Relaxed structures from a DFT study of these cases:
- a 2-atom Pt cluster on β-Si3N4(10-10) with 4.5 NH2 and 4.5 NH per nm²
- a single Pt adatom on β-Si3N4(10-10) with 4.5 NH2 and 4.5 NH per nm²
- a 3-atom Pt cluster on β-Si3N4(10-10) with 4.5 NH2 and 4.5 NH per nm²
- a 4-atom Pt cluster on β-Si3N4(10-10) with 4.5 NH2 and 4.5 NH per nm²
- a 5-atom Pt cluster on β-Si3N4(10-10) with 4.5 NH2 and 4.5 NH per nm²
- a 6-atom Pt cluster on β-Si3N4(10-10) with 4.5 NH2 and 4.5 NH per nm²

They can include metastable forms and reference structures, such as a clean host or a free molecule. Learned potentials proposed many of the starting structures, and made any amorphous part.

A slab (H30N54Pt2Si36, net moment 2 μB), relaxed in rev-vdW-DF2 with the first 48 atoms held:
122
Lattice="11.5584 0 0 -1.5723 11.451 0 0 0 27.6" pbc="T T F"
H 10.956 0.417 2
H 8.768 2.326 2
H 6.58 4.234 2
H 4.391 6.142 2
H 2.203 8.051 2
H 0.014 9.96 2
H 4.838 0.961 3.159
H 2.649 2.87 3.159
H 0.461 4.778 3.159
H 9.831 6.686 3.159
H 7.642 8.595 3.159
H 5.454 10.504 3.159
Si 10.872 0.317 3.477
Si 8.683 2.225 3.477
Si 6.495 4.134 3.477
Si 4.306 6.042 3.477
Si 2.118 7.951 3.477
Si -0.071 9.859 3.477
N 5.232 0.477 3.956
N 9.247 0.663 3.975
N 3.044 2.386 3.956
N 7.058 2.571 3.975
N 0.855 4.294 3.956
N 4.87 4.48 3.975
N 10.225 6.203 3.956
N 2.681 6.388 3.975
N 8.037 8.111 3.956
N 0.493 8.297 3.975
N 5.848 10.02 3.956
N 9.863 10.205 3.975
N 0.355 1.511 4.179
N 9.725 3.42 4.179
N 7.536 5.328 4.179
N 5.348 7.237 4.179
N 3.159 9.145 4.179
N 0.971 11.054 4.179
Si 1.998 1.186 4.629
Si -0.19 3.095 4.629
Si 9.18 5.004 4.629
Si 6.991 6.912 4.629
Si 4.803 8.82 4.629
Si 2.614 10.729 4.629
Si 6.138 1.516 4.997
Si 3.95 3.425 4.997
Si 1.761 5.333 4.997
Si -0.427 7.242 4.997
Si 8.943 9.15 4.997
Si 6.754 11.059 4.997
N 2.876 4.407 5.942
N 0.683 6.323 5.945
N 7.268 0.607 5.972
N 5.068 2.501 5.955
N 10.059 8.237 5.957
N 7.876 10.157 5.972
N 2.12 1.274 6.359
N -0.082 3.185 6.354
N 9.285 5.108 6.361
N 7.096 7.007 6.377
N 4.908 8.9 6.38
N 2.733 10.817 6.375
Si 3.258 0.385 7.332
Si 1.076 2.297 7.306
Si 10.438 4.214 7.307
Si 8.237 6.108 7.336
Si 3.869 9.92 7.348
Si 6.05 8.012 7.352
Si 7.415 0.764 7.714
Si 5.21 2.664 7.684
Si 3.017 4.565 7.667
Si 0.833 6.47 7.67
Si 10.202 8.376 7.687
Si 8.02 10.31 7.713
N 4.667 4.257 8.123
N 2.497 6.176 8.07
N 6.852 2.349 8.175
N 0.293 8.056 8.158
N 9.666 9.958 8.177
N 9.064 0.448 8.259
N 4.174 1.454 8.309
N 1.985 3.358 8.284
N -0.219 5.281 8.298
N 9.156 7.175 8.335
N 6.978 9.088 8.322
N 4.803 10.991 8.312
N 0.189 1.262 8.387
N 9.531 3.196 8.382
N 7.353 5.103 8.459
N 5.174 7.005 8.508
N 2.984 8.912 8.494
N 0.801 10.825 8.457
Si 10.151 1.674 8.895
Si 7.911 3.515 8.893
Si 5.705 5.391 8.907
Si 3.509 7.3 8.889
Si 1.321 9.235 8.898
Si -0.854 11.151 8.879
H 9.484 6.731 9.194
H 3.948 1.476 9.302
H 1.754 3.392 9.292
H -0.076 4.969 9.278
H 7.155 8.767 9.272
H 4.824 10.794 9.311
N 7.889 3.249 10.618
N 5.513 5.021 10.589
N 3.198 6.971 10.642
N 1.147 8.973 10.616
N -1.125 11.049 10.602
N 10.309 1.847 10.673
H 4.598 4.689 10.911
H 0.439 8.315 10.94
H 6.94 3.35 10.989
H 2.594 7.74 10.989
H -1.173 10.107 10.984
H 10.695 0.974 11.064
H 9.38 2.057 11.074
H 8.485 3.915 11.123
H 1.07 0.164 11.183
Pt 0.099 3.575 11.174
Pt 1.944 5.102 11.161
H 4.059 6.944 11.195
H 6.01 5.531 11.318
H 1.262 9.746 11.266

A slab (H30N54Pt2Si36), relaxed in PBEsol with the first 48 atoms held:
122
Lattice="11.5584 0 0 -1.5723 11.451 0 0 0 27.6" pbc="T T F"
H 10.956 0.417 2
H 8.768 2.326 2
H 6.58 4.234 2
H 4.391 6.142 2
H 2.203 8.051 2
H 0.014 9.96 2
H 4.838 0.961 3.159
H 2.649 2.87 3.159
H 0.461 4.778 3.159
H 9.831 6.686 3.159
H 7.642 8.595 3.159
H 5.454 10.504 3.159
Si 10.872 0.317 3.477
Si 8.683 2.225 3.477
Si 6.495 4.134 3.477
Si 4.306 6.042 3.477
Si 2.118 7.951 3.477
Si -0.071 9.859 3.477
N 5.232 0.477 3.956
N 9.247 0.663 3.975
N 3.044 2.386 3.956
N 7.058 2.571 3.975
N 0.855 4.294 3.956
N 4.87 4.48 3.975
N 10.225 6.203 3.956
N 2.681 6.388 3.975
N 8.037 8.111 3.956
N 0.493 8.297 3.975
N 5.848 10.02 3.956
N 9.863 10.205 3.975
N 0.355 1.511 4.179
N 9.725 3.42 4.179
N 7.536 5.328 4.179
N 5.348 7.237 4.179
N 3.159 9.145 4.179
N 0.971 11.054 4.179
Si 1.998 1.186 4.629
Si -0.19 3.095 4.629
Si 9.18 5.004 4.629
Si 6.991 6.912 4.629
Si 4.803 8.82 4.629
Si 2.614 10.729 4.629
Si 6.138 1.516 4.997
Si 3.95 3.425 4.997
Si 1.761 5.333 4.997
Si -0.427 7.242 4.997
Si 8.943 9.15 4.997
Si 6.754 11.059 4.997
N 0.688 6.319 5.934
N 10.058 8.232 5.936
N 7.255 0.596 5.959
N 5.064 2.509 5.96
N 2.876 4.418 5.956
N 7.874 10.139 5.958
N 2.11 1.267 6.364
N -0.057 3.207 6.365
N 9.328 5.138 6.367
N 7.116 7.024 6.366
N 4.903 8.907 6.365
N 2.714 10.803 6.364
Si 3.231 0.348 7.331
Si 1.045 2.259 7.323
Si 10.396 4.161 7.315
Si 8.211 6.059 7.312
Si 6.03 7.993 7.325
Si 3.841 9.898 7.331
Si 0.837 6.49 7.642
Si 10.223 8.419 7.643
Si 7.383 0.741 7.698
Si 5.192 2.652 7.699
Si 3.007 4.558 7.687
Si 8.017 10.289 7.691
N 0.289 8.059 8.044
N 2.445 6.142 8.146
N 9.016 0.39 8.193
N 6.821 2.31 8.183
N 4.623 4.228 8.194
N 9.664 9.961 8.153
N 4.118 1.451 8.305
N 9.505 3.11 8.33
N 1.893 3.392 8.33
N 7.299 5.032 8.334
N 7.028 9.003 8.325
N 4.785 10.951 8.305
N 0.157 1.233 8.391
N -0.235 5.268 8.361
N 5.137 6.975 8.406
N 9.165 7.16 8.356
N 0.794 10.774 8.44
N 2.963 8.891 8.456
Si 10.09 1.571 8.898
Si 7.904 3.487 8.907
H 0.417 4.638 8.874
Si 5.708 5.395 8.915
Si 3.511 7.296 8.901
H 8.439 7.721 8.855
Si 1.307 9.183 8.884
Si -0.836 11.141 8.946
H 2.174 2.995 9.23
H 4.159 1.236 9.301
H 6.653 9.175 9.259
H 4.626 10.913 9.31
Pt 9.989 5.984 9.861
N 0.985 8.762 10.514
N 10.053 1.405 10.61
N 7.861 3.2 10.598
N 5.767 5.171 10.61
N 3.452 6.952 10.592
N -0.866 11.117 10.649
H 0.266 8.056 10.718
H 9.143 1.759 10.959
H 6.901 3.291 10.95
H 2.511 7.01 10.987
H 10.781 1.959 11.072
H 8.429 3.917 11.136
H 4.92 5.464 11.104
H 6.629 5.486 11.083
H -0.474 10.27 11.066
H 9.788 11.389 11.057
H 4.093 7.49 11.178
H 1.436 9.149 11.339
Pt 9.29 5.788 12.095

A slab (H30N54Pt2Si36), relaxed in rev-vdW-DF2 with the first 48 atoms held:
122
Lattice="11.5584 0 0 -1.5723 11.451 0 0 0 27.6" pbc="T T F"
H 10.956 0.417 2
H 8.768 2.326 2
H 6.58 4.234 2
H 4.391 6.142 2
H 2.203 8.051 2
H 0.014 9.96 2
H 4.838 0.961 3.159
H 2.649 2.87 3.159
H 0.461 4.778 3.159
H 9.831 6.686 3.159
H 7.642 8.595 3.159
H 5.454 10.504 3.159
Si 10.872 0.317 3.477
Si 8.683 2.225 3.477
Si 6.495 4.134 3.477
Si 4.306 6.042 3.477
Si 2.118 7.951 3.477
Si -0.071 9.859 3.477
N 5.232 0.477 3.956
N 9.247 0.663 3.975
N 3.044 2.386 3.956
N 7.058 2.571 3.975
N 0.855 4.294 3.956
N 4.87 4.48 3.975
N 10.225 6.203 3.956
N 2.681 6.388 3.975
N 8.037 8.111 3.956
N 0.493 8.297 3.975
N 5.848 10.02 3.956
N 9.863 10.205 3.975
N 0.355 1.511 4.179
N 9.725 3.42 4.179
N 7.536 5.328 4.179
N 5.348 7.237 4.179
N 3.159 9.145 4.179
N 0.971 11.054 4.179
Si 1.998 1.186 4.629
Si -0.19 3.095 4.629
Si 9.18 5.004 4.629
Si 6.991 6.912 4.629
Si 4.803 8.82 4.629
Si 2.614 10.729 4.629
Si 6.138 1.516 4.997
Si 3.95 3.425 4.997
Si 1.761 5.333 4.997
Si -0.427 7.242 4.997
Si 8.943 9.15 4.997
Si 6.754 11.059 4.997
N 0.685 6.316 5.939
N 10.056 8.23 5.941
N 7.254 0.594 5.961
N 5.063 2.508 5.962
N 2.875 4.416 5.959
N 7.874 10.138 5.961
N 2.105 1.262 6.368
N -0.059 3.203 6.37
N 9.325 5.136 6.373
N 7.113 7.024 6.371
N 4.902 8.907 6.369
N 2.711 10.802 6.368
Si 3.229 0.346 7.339
Si 1.045 2.255 7.333
Si 10.398 4.159 7.321
Si 8.211 6.064 7.321
Si 6.028 7.996 7.335
Si 3.841 9.899 7.339
Si 0.841 6.495 7.648
Si 7.385 0.744 7.702
Si 5.194 2.654 7.704
Si 3.011 4.56 7.694
Si 10.224 8.422 7.652
Si 8.017 10.293 7.698
N 0.294 8.068 8.05
N 9.02 0.4 8.194
N 6.826 2.316 8.183
N 4.63 4.233 8.2
N 2.45 6.146 8.151
N 9.665 9.966 8.167
N 4.126 1.447 8.311
N 1.907 3.384 8.332
N 7.018 9.018 8.33
N 4.785 10.955 8.312
N 0.159 1.238 8.415
N 9.511 3.122 8.36
N 7.31 5.043 8.364
N -0.238 5.274 8.369
N 5.141 6.98 8.427
N 9.168 7.162 8.366
N 2.967 8.894 8.471
N 0.795 10.778 8.459
Si 10.09 1.575 8.917
Si 7.902 3.486 8.921
H 0.383 4.663 8.925
Si 5.712 5.4 8.933
Si 3.512 7.298 8.921
H 8.458 7.701 8.894
Si 1.312 9.185 8.902
Si -0.834 11.143 8.969
H 4.117 1.275 9.316
H 2.144 3.021 9.258
H 6.65 9.184 9.268
H 4.595 10.948 9.314
Pt 10.028 6.027 9.94
N 1.011 8.76 10.536
N 10.051 1.379 10.628
N 7.847 3.187 10.613
N 5.757 5.165 10.631
N 3.438 6.935 10.609
N -0.851 11.108 10.678
H 0.28 8.077 10.766
H 9.142 1.681 11.003
H 6.893 3.253 10.977
H 2.497 6.956 11.004
H 10.774 1.913 11.117
H 4.906 5.42 11.131
H 6.599 5.484 11.123
H -0.412 10.292 11.097
H 9.809 11.332 11.109
H 8.428 3.853 11.171
H 4.069 7.46 11.218
H 1.496 9.134 11.347
Pt 9.443 5.83 12.222

A slab (H30N54Pt3Si36), relaxed in r2SCAN+rVV10 with the first 48 atoms held:
123
Lattice="11.5584 0 0 -1.5723 11.451 0 0 0 27.6" pbc="T T F"
H 10.956 0.417 2
H 8.768 2.326 2
H 6.58 4.234 2
H 4.391 6.142 2
H 2.203 8.051 2
H 0.014 9.96 2
H 4.838 0.961 3.159
H 2.649 2.87 3.159
H 0.461 4.778 3.159
H 9.831 6.686 3.159
H 7.642 8.595 3.159
H 5.454 10.504 3.159
Si 10.872 0.317 3.477
Si 8.683 2.225 3.477
Si 6.495 4.134 3.477
Si 4.306 6.042 3.477
Si 2.118 7.951 3.477
Si -0.071 9.859 3.477
N 5.232 0.477 3.956
N 9.247 0.663 3.975
N 3.044 2.386 3.956
N 7.058 2.571 3.975
N 0.855 4.294 3.956
N 4.87 4.48 3.975
N 10.225 6.203 3.956
N 2.681 6.388 3.975
N 8.037 8.111 3.956
N 0.493 8.297 3.975
N 5.848 10.02 3.956
N 9.863 10.205 3.975
N 0.355 1.511 4.179
N 9.725 3.42 4.179
N 7.536 5.328 4.179
N 5.348 7.237 4.179
N 3.159 9.145 4.179
N 0.971 11.054 4.179
Si 1.998 1.186 4.629
Si -0.19 3.095 4.629
Si 9.18 5.004 4.629
Si 6.991 6.912 4.629
Si 4.803 8.82 4.629
Si 2.614 10.729 4.629
Si 6.138 1.516 4.997
Si 3.95 3.425 4.997
Si 1.761 5.333 4.997
Si -0.427 7.242 4.997
Si 8.943 9.15 4.997
Si 6.754 11.059 4.997
N 7.253 0.602 5.947
N 5.066 2.509 5.939
N 2.871 4.4 5.936
N 0.684 6.309 5.947
N 10.054 8.232 5.946
N 7.864 10.143 5.949
N 2.134 1.318 6.354
N -0.084 3.19 6.359
N 9.28 5.082 6.357
N 7.102 6.992 6.364
N 4.919 8.902 6.367
N 2.747 10.827 6.36
Si 3.241 0.381 7.296
Si 1.05 2.285 7.308
Si 10.423 4.194 7.32
Si 8.243 6.092 7.321
Si 6.043 7.985 7.317
Si 3.845 9.891 7.318
Si 3.007 4.54 7.648
Si 7.375 0.732 7.67
Si 5.188 2.63 7.66
Si 0.823 6.478 7.681
Si 10.209 8.362 7.675
Si 7.98 10.269 7.673
N 4.645 4.209 8.118
N 2.483 6.113 8.105
N 0.32 8.089 8.077
N 9.006 0.402 8.154
N 6.82 2.308 8.153
N 9.61 9.938 8.153
N 4.185 1.399 8.321
N 1.986 3.33 8.277
N -0.219 5.263 8.287
N 9.147 7.169 8.294
N 6.932 9.068 8.322
N 0.726 10.796 8.293
N 4.761 10.967 8.319
N 0.152 1.252 8.388
N 9.525 3.16 8.403
N 7.341 5.065 8.411
N 5.154 6.961 8.417
N 2.953 8.852 8.389
Si 5.693 5.372 8.83
Si 3.494 7.293 8.807
Si -0.874 11.113 8.774
Si 10.074 1.575 8.855
Si 7.888 3.477 8.852
Si 1.334 9.283 8.941
H 4.719 0.829 8.97
H 7.319 8.612 9.139
H 5.198 10.469 9.086
H 1.825 3.311 9.273
H -0.435 5.346 9.279
H 9.338 6.922 9.276
N 5.418 5.165 10.54
N 10.06 1.284 10.564
N 7.82 3.182 10.556
N 3.31 7.114 10.582
N 1.863 10.151 10.553
N -0.919 10.862 10.564
H 1.792 11.161 10.574
H 5.091 4.251 10.82
H 3.885 6.31 10.875
Pt 0.12 9.049 10.947
H 9.673 10.89 10.885
H 9.144 1.478 10.957
H 6.909 3.06 10.97
H 1.115 0.161 11.074
H 10.717 1.868 11.07
H 8.376 3.792 11.143
Pt 1.27 6.879 11.052
H 3.697 7.904 11.093
H 6.137 5.478 11.179
H 2.599 9.833 11.168
Pt 10.367 7.01 11.465

A slab (H30N54Pt3Si36), relaxed in r2SCAN+rVV10 with the first 48 atoms held:
123
Lattice="11.5584 0 0 -1.5723 11.451 0 0 0 27.6" pbc="T T F"
H 10.956 0.417 2
H 8.768 2.326 2
H 6.58 4.234 2
H 4.391 6.142 2
H 2.203 8.051 2
H 0.014 9.96 2
H 4.838 0.961 3.159
H 2.649 2.87 3.159
H 0.461 4.778 3.159
H 9.831 6.686 3.159
H 7.642 8.595 3.159
H 5.454 10.504 3.159
Si 10.872 0.317 3.477
Si 8.683 2.225 3.477
Si 6.495 4.134 3.477
Si 4.306 6.042 3.477
Si 2.118 7.951 3.477
Si -0.071 9.859 3.477
N 5.232 0.477 3.956
N 9.247 0.663 3.975
N 3.044 2.386 3.956
N 7.058 2.571 3.975
N 0.855 4.294 3.956
N 4.87 4.48 3.975
N 10.225 6.203 3.956
N 2.681 6.388 3.975
N 8.037 8.111 3.956
N 0.493 8.297 3.975
N 5.848 10.02 3.956
N 9.863 10.205 3.975
N 0.355 1.511 4.179
N 9.725 3.42 4.179
N 7.536 5.328 4.179
N 5.348 7.237 4.179
N 3.159 9.145 4.179
N 0.971 11.054 4.179
Si 1.998 1.186 4.629
Si -0.19 3.095 4.629
Si 9.18 5.004 4.629
Si 6.991 6.912 4.629
Si 4.803 8.82 4.629
Si 2.614 10.729 4.629
Si 6.138 1.516 4.997
Si 3.95 3.425 4.997
Si 1.761 5.333 4.997
Si -0.427 7.242 4.997
Si 8.943 9.15 4.997
Si 6.754 11.059 4.997
N 7.256 0.609 5.946
N 5.064 2.507 5.94
N 2.873 4.405 5.942
N 0.693 6.318 5.942
N 10.052 8.228 5.946
N 7.862 10.145 5.941
N 2.118 1.28 6.365
N -0.082 3.182 6.361
N 9.283 5.082 6.357
N 7.114 6.998 6.363
N 4.949 8.918 6.356
N 2.739 10.827 6.36
Si 3.232 0.355 7.322
Si 1.048 2.272 7.311
Si 10.432 4.198 7.318
Si 8.249 6.094 7.319
Si 6.059 7.996 7.311
Si 3.872 9.912 7.294
Si 7.376 0.742 7.672
Si 5.188 2.628 7.661
Si 3 4.536 7.66
Si 0.819 6.481 7.672
Si 10.215 8.373 7.68
Si 7.988 10.283 7.659
N 9.012 0.411 8.149
N 6.823 2.318 8.149
N 4.642 4.207 8.118
N 2.469 6.109 8.139
N 0.325 8.095 8.071
N 9.619 9.96 8.103
N 4.18 1.401 8.303
N 1.975 3.328 8.278
N -0.22 5.273 8.28
N 9.149 7.174 8.3
N 2.985 8.845 8.31
N 6.947 9.076 8.323
N 4.783 10.964 8.323
N 0.157 1.247 8.402
N 9.525 3.164 8.394
N 7.336 5.068 8.4
N 5.161 6.962 8.396
N 0.744 10.774 8.38
Si 10.077 1.585 8.848
Si 7.891 3.487 8.848
Si 5.688 5.375 8.827
Si 3.509 7.3 8.776
Si -0.874 11.101 8.801
Si 1.39 9.238 8.943
H 5.302 10.411 8.999
H 4.555 0.937 9.12
H 7.38 8.593 9.102
H 9.38 6.88 9.25
H 1.857 3.261 9.277
H -0.402 5.345 9.291
N 5.387 5.185 10.526
N 10.036 1.331 10.57
N 7.826 3.213 10.558
N 3.28 7.219 10.567
N 2.163 9.893 10.562
H 3.172 9.992 10.571
N -1.054 10.86 10.571
H 5.047 4.286 10.83
H 9.6 11.285 10.843
H 9.102 1.499 10.933
H 3.434 6.267 10.891
Pt 1.341 7.999 10.946
H 6.907 3.188 10.974
Pt -0.975 8.811 11.036
H 10.646 1.979 11.061
H 8.417 3.821 11.115
H 3.972 7.774 11.067
H -0.361 11.368 11.115
H 6.044 5.558 11.198
H 1.733 10.566 11.18
Pt -0.481 6.393 11.46

A slab (H30N54Pt3Si36), relaxed in r2SCAN+rVV10 with the first 48 atoms held:
123
Lattice="11.5584 0 0 -1.5723 11.451 0 0 0 27.6" pbc="T T F"
H 10.956 0.417 2
H 8.768 2.326 2
H 6.58 4.234 2
H 4.391 6.142 2
H 2.203 8.051 2
H 0.014 9.96 2
H 4.838 0.961 3.159
H 2.649 2.87 3.159
H 0.461 4.778 3.159
H 9.831 6.686 3.159
H 7.642 8.595 3.159
H 5.454 10.504 3.159
Si 10.872 0.317 3.477
Si 8.683 2.225 3.477
Si 6.495 4.134 3.477
Si 4.306 6.042 3.477
Si 2.118 7.951 3.477
Si -0.071 9.859 3.477
N 5.232 0.477 3.956
N 9.247 0.663 3.975
N 3.044 2.386 3.956
N 7.058 2.571 3.975
N 0.855 4.294 3.956
N 4.87 4.48 3.975
N 10.225 6.203 3.956
N 2.681 6.388 3.975
N 8.037 8.111 3.956
N 0.493 8.297 3.975
N 5.848 10.02 3.956
N 9.863 10.205 3.975
N 0.355 1.511 4.179
N 9.725 3.42 4.179
N 7.536 5.328 4.179
N 5.348 7.237 4.179
N 3.159 9.145 4.179
N 0.971 11.054 4.179
Si 1.998 1.186 4.629
Si -0.19 3.095 4.629
Si 9.18 5.004 4.629
Si 6.991 6.912 4.629
Si 4.803 8.82 4.629
Si 2.614 10.729 4.629
Si 6.138 1.516 4.997
Si 3.95 3.425 4.997
Si 1.761 5.333 4.997
Si -0.427 7.242 4.997
Si 8.943 9.15 4.997
Si 6.754 11.059 4.997
N 7.258 0.593 5.942
N 5.059 2.504 5.946
N 2.869 4.416 5.936
N 0.688 6.33 5.939
N 10.058 8.23 5.945
N 7.871 10.131 5.946
N 2.116 1.277 6.363
N -0.048 3.202 6.355
N 9.302 5.112 6.359
N 7.097 7.009 6.365
N 4.901 8.911 6.362
N 2.712 10.809 6.358
Si 3.252 0.374 7.319
Si 1.059 2.277 7.307
Si 10.43 4.194 7.295
Si 8.223 6.089 7.318
Si 6.035 8.007 7.316
Si 3.859 9.927 7.321
Si 2.996 4.551 7.65
Si 7.383 0.756 7.671
Si 5.223 2.653 7.678
Si 0.804 6.46 7.66
Si 10.193 8.365 7.667
Si 8.003 10.261 7.67
N 9.03 0.382 8.14
N 6.888 2.375 8.069
N 4.628 4.243 8.103
N 2.441 6.126 8.126
N 0.274 8.037 8.14
N 9.652 9.941 8.14
N 4.155 1.457 8.299
N 9.537 3.127 8.305
N 1.959 3.347 8.327
N -0.2 5.228 8.323
N 9.176 7.138 8.276
N 6.964 9.059 8.289
N 4.77 11.001 8.283
N 0.151 1.255 8.386
N 7.305 5.066 8.386
N 5.129 6.989 8.413
N 2.952 8.897 8.406
N 0.77 10.807 8.404
Si 10.06 1.582 8.773
Si 5.684 5.393 8.802
Si 3.48 7.31 8.827
Si 1.305 9.229 8.848
Si 7.948 3.524 8.942
Si -0.88 11.133 8.853
H 0.347 4.65 8.957
H 2.431 2.833 9.063
H 4.382 1.167 9.252
H 9.266 6.891 9.251
H 6.698 9.134 9.259
H 4.559 11.107 9.287
N 3.322 6.999 10.538
N 9.815 1.495 10.563
N 8.724 4.17 10.564
H 9.733 4.267 10.562
N 5.522 5.173 10.576
N 1.021 9.103 10.552
N -1.161 11.072 10.563
H 2.451 6.579 10.823
H 9.981 0.541 10.883
Pt 7.88 2.285 10.942
H 4.64 5.631 10.855
H -0.838 10.189 10.947
Pt 5.569 3.12 11.038
H 0.999 8.179 10.952
H 0.906 0.349 11.069
H 10.492 2.059 11.075
H 6.241 5.665 11.1
H 1.565 9.716 11.149
H 8.302 4.842 11.189
H 3.562 7.742 11.181
Pt 6.04 0.697 11.444

A slab (H30N54Pt3Si36), relaxed in r2SCAN+rVV10 with the first 48 atoms held:
123
Lattice="11.5584 0 0 -1.5723 11.451 0 0 0 27.6" pbc="T T F"
H 10.956 0.417 2
H 8.768 2.326 2
H 6.58 4.234 2
H 4.391 6.142 2
H 2.203 8.051 2
H 0.014 9.96 2
H 4.838 0.961 3.159
H 2.649 2.87 3.159
H 0.461 4.778 3.159
H 9.831 6.686 3.159
H 7.642 8.595 3.159
H 5.454 10.504 3.159
Si 10.872 0.317 3.477
Si 8.683 2.225 3.477
Si 6.495 4.134 3.477
Si 4.306 6.042 3.477
Si 2.118 7.951 3.477
Si -0.071 9.859 3.477
N 5.232 0.477 3.956
N 9.247 0.663 3.975
N 3.044 2.386 3.956
N 7.058 2.571 3.975
N 0.855 4.294 3.956
N 4.87 4.48 3.975
N 10.225 6.203 3.956
N 2.681 6.388 3.975
N 8.037 8.111 3.956
N 0.493 8.297 3.975
N 5.848 10.02 3.956
N 9.863 10.205 3.975
N 0.355 1.511 4.179
N 9.725 3.42 4.179
N 7.536 5.328 4.179
N 5.348 7.237 4.179
N 3.159 9.145 4.179
N 0.971 11.054 4.179
Si 1.998 1.186 4.629
Si -0.19 3.095 4.629
Si 9.18 5.004 4.629
Si 6.991 6.912 4.629
Si 4.803 8.82 4.629
Si 2.614 10.729 4.629
Si 6.138 1.516 4.997
Si 3.95 3.425 4.997
Si 1.761 5.333 4.997
Si -0.427 7.242 4.997
Si 8.943 9.15 4.997
Si 6.754 11.059 4.997
N 7.249 0.597 5.948
N 0.687 6.315 5.947
N 5.068 2.52 5.966
N 2.888 4.42 5.965
N 10.062 8.24 5.956
N 7.879 10.143 5.956
N 9.298 5.083 6.34
N 7.093 6.997 6.336
N 4.897 8.921 6.341
N 2.107 1.274 6.359
N -0.072 3.19 6.357
N 2.723 10.822 6.357
Si 3.235 0.362 7.309
Si 1.047 2.275 7.308
Si 10.413 4.172 7.308
Si 8.222 6.069 7.268
Si 6.018 7.991 7.268
Si 3.839 9.901 7.308
Si 7.36 0.712 7.677
Si 5.187 2.644 7.708
Si 3.011 4.547 7.705
Si 0.801 6.435 7.675
Si 10.158 8.301 7.693
Si 7.94 10.236 7.693
N 8.998 0.373 8.143
N 0.245 8.01 8.14
N 6.822 2.279 8.179
N 2.431 6.118 8.171
N 4.14 1.422 8.301
N 1.971 3.324 8.287
N 4.647 4.222 8.26
N 7.313 5.016 8.276
N -0.234 5.229 8.288
N 5.092 6.956 8.278
N 9.126 7.095 8.268
N 6.889 9.044 8.273
N 9.576 9.872 8.267
N 4.741 10.962 8.307
N 0.121 1.225 8.361
N 9.51 3.137 8.373
N 2.932 8.874 8.376
N 0.744 10.758 8.361
Si 10.03 1.561 8.841
Si 7.868 3.487 8.829
Si 5.747 5.465 8.819
Si 3.499 7.297 8.828
Si 1.298 9.173 8.841
Si -0.871 11.127 8.809
H 4.371 1.065 9.218
H -0.529 5.32 9.249
H 5.054 10.544 9.173
H 2.01 3.116 9.274
H 8.839 7.142 9.259
H 7.022 8.733 9.251
N 9.812 1.371 10.533
N 7.658 3.48 10.547
N 6.016 5.765 10.547
N 3.525 7.074 10.545
N 1.144 8.928 10.533
Pt 9.107 9.317 10.537
N -1.036 10.931 10.561
H 9.56 0.471 10.926
H 0.291 8.55 10.93
H 0.118 0.272 11.038
H 7.807 2.571 10.966
H 8.249 4.152 11.03
H 6.392 4.916 10.976
H 5.126 6.013 10.984
H 2.606 7.092 10.967
H 4.114 7.743 11.035
H -0.193 10.617 11.031
Pt 7.424 7.38 11.117
H 10.118 2.037 11.223
H 1.779 9.294 11.223
Pt 8.599 8.708 12.819
